Simulation summary

Calculations on cyclic C(C(CH)(CH3))CHCHC(CH2)CHCH adsorbed on Ru(10-11) with RPBE//rev-vdW-DF2 (remark: the same calculation in rev-vdW-DF2 missed its lab check) yield a formation energy relative to CH4(g) and H2(g) of 10.29 eV.

Calculations on H2S(ads) on bare β-phase Ga2O3(010) (0.73 intact molecules per nm²) with r2SCAN+rVV10 (remark: the surface is metastable, as it has a lower form; at best metastable, as a reacted form is lower in r2SCAN+rVV10) yield a sum of the net atomic Bader charges over the adsorbate of 0.14 e and a vacuum energy level shift on adsorption of -0.16 eV.

Calculations on an In atom (bonded to 5 O; 2.61 Å from the defect) at interstitial H (charge +1; as a hydroxyl; nearest metals Zn at 2.2 Å, Ga at 2.3 Å, In at 2.4 Å, In at 2.6 Å and Zn at 2.7 Å) in amorphous InGaZnO4 with HSE06 on r2SCAN geometries (remark: such values missed their lab check, which had only other elements; a learned potential made the glass) yield a ¹¹⁵In quadrupolar coupling constant C_Q of 179 MHz.

Calculations on Hf(OMe)4 adsorbed on Mo(110), with half a layer of O in threefold hollows (2×1) (0.89 intact molecules per nm²) with r2SCAN+rVV10 yield a closest bonding distance of adsorbate O to surface Mo of 2.19 angstrom, a closest bonding distance of adsorbate Hf to surface O of 2.20 angstrom, a largest Hf-O bond length change upon adsorption of 0.293 angstrom and a largest C-O bond length change upon adsorption of 0.056 angstrom.